Calculated properties

Task: estimate the r2SCAN+U result for LiFe2F6 in C2.
Answer: magnetization M 0.8 Bohr magnetons per atom

Q: What does r²SCAN give for TiNbO2 in R-3m?
A: The magnetization M is 0.0 Bohr magnetons per atom.

Q: What does r2SCAN+U give for NaNi2SbO6 in C2/m?
A: The magnetization M is 0.0 Bohr magnetons per atom.

Task: estimate the r²SCAN result for rhodium oxyhydroxide (RhO(OH)) in P21/m.
Answer: magnetization M 0.0 Bohr magnetons per atom

Q: What does r2SCAN+rVV10 give for AcCrHO2 in P42/mnm?
A: The magnetization M is 0.0 Bohr magnetons per atom.

Task: estimate the r²SCAN result for Na8Se3S in R-3m.
Answer: magnetization M 0.0 Bohr magnetons per atom

Q: What does GGA-PBEsol give for Fe2O(AsO4) in Cc?
A: The magnetization M is 0.0 Bohr magnetons per atom.

Task: estimate the r²SCAN result for CaHgO2 in R-3m.
Answer: magnetization M 0.0 Bohr magnetons per atom

Q: What does r²SCAN give for PbVO3 in P4mm?
A: The magnetization M is 0.0 Bohr magnetons per atom.

Task: estimate the GGA-PBE result for PrNi2 in Fd-3m (remark: 4f moments left out).
Answer: magnetization M 0.0 Bohr magnetons per atom

Q: What does r²SCAN give for Li2Ni3F12 in P-1 (remark: the magnetic order is undecided)?
A: The magnetization M is 0.1 Bohr magnetons per atom.

Q: What does LAK give for Li7P5 in Cm?
A: The magnetization M is 0.0 Bohr magnetons per atom.

Q: What does r2SCAN+U give for sodium cobalt oxide (NaCoO2) in Pna21?
A: The magnetization M is 0.0 Bohr magnetons per atom.

Q: What does GGA-PBE give for TmRh4B4 in P42/nmc (remark: 4f moments left out)?
A: The magnetization M is 0.0 Bohr magnetons per atom.

Q: What does rev-vdW-DF2 give for magnesium hydroxychloride (Mg(OH)Cl) in P63mc?
A: The magnetization M is 0.0 Bohr magnetons per atom.

Task: estimate the r²SCAN result for Li2MnTeO6 in R-3.
Answer: magnetization M 0.0 Bohr magnetons per atom

Q: What does rev-vdW-DF2 give for GeICl in P4mm?
A: The magnetization M is 0.0 Bohr magnetons per atom.

Task: estimate the r²SCAN result for NbCoPd2 in I4/mmm (remark: the magnetic order is undecided).
Answer: magnetization M 0.0 Bohr magnetons per atom

Q: What does HSEsol give for Rb2Pd3S4 in Fmmm?
A: The magnetization M is 0.0 Bohr magnetons per atom.

Task: estimate the r2SCANh result for double perovskite Ca2LuTaO6.
Answer: magnetization M 0.0 Bohr magnetons per atom

Task: estimate the GGA-PBE result for Cs3Cd2Cl7 in I4/mmm.
Answer: magnetization M 0.0 Bohr magnetons per atom

Task: estimate the HSE06 result for Ca2La2N3I in R-3m.
Answer: magnetization M 0.0 Bohr magnetons per atom

Task: estimate the r2SCAN+rVV10 result for Ba2ZnP2 in Ibam.
Answer: magnetization M 0.0 Bohr magnetons per atom

Task: estimate the r²SCAN result for KSmPdO3 in C2/m (remark: 4f moments left out).
Answer: magnetization M 0.0 Bohr magnetons per atom